Calculations on an O atom (neighbours Ga at 1.88 Å (which has 4 O), Zn at 2.07 Å (4 O), In at 2.10 Å (4 O), Zn at 2.49 Å (5 O); 2.48 Å from the defect) at an O vacancy (charge +2; the missing O was bonded to 1 In, 1 Ga and 2 Zn; nearest metals In at 2.2 Å, Zn at 2.3 Å, Ga at 2.5 Å, Zn at 2.6 Å and In at 3.6 Å) in a-InGaZnO (In:Ga:Zn = 3:2:1) with DFT (r2SCAN) (remark: such values missed their lab check; a learned potential made the glass; includes a lasting rearrangement of the glass) yield a ¹⁷O C_Q of -4.64 MHz and a η (EFG) of 0.77.
With PBEsol on HSE06 geometries, we obtain for a pair made of tin incorporated on the hafnium sublattice and silicon incorporated on the hafnium sublattice in monoclinic hafnium(IV) oxide (P2_1/c, monoclinic) (charge +1, spin 1/2, about C1 symmetry, nucleus: Hf with 7 O at 2.02 to 2.28 Å, 2.15 Å from the atom with the most spin) (remark: the isotropic part lacks core polarization) an isotropic hyperfine coupling constant of ¹⁷⁷Hf of -10.7 MHz and an axial part (A∥ − A_iso)/2 of the ¹⁷⁷Hf hyperfine tensor of 1.15 MHz.